First-principles data

| crystal | symmetry | case | theory | remark | isotropic component of the ¹⁷⁷Hf hyperfine tensor [MHz] | axial part (A∥ − A_iso)/2 of the ¹⁷⁷Hf hyperfine tensor [MHz] |
|---|---|---|---|---|---|---|
| indium gallium zinc oxide InGaZnO4 | P2/m, #10 | V_{Ga}–Hf_{In} center, Ga and Zn ordered in rows, charge -1, spin 1/2, on the In site with 6 O at a mean 2.19 Å, about C1 symmetry, nucleus: Hf with 7 O at 1.97 to 2.41 Å, part of the defect, 4.5 Å from the atom with the most spin | PBEsol on HSE06 geometries | the isotropic part lacks core polarization | -0.76 | 0.10 |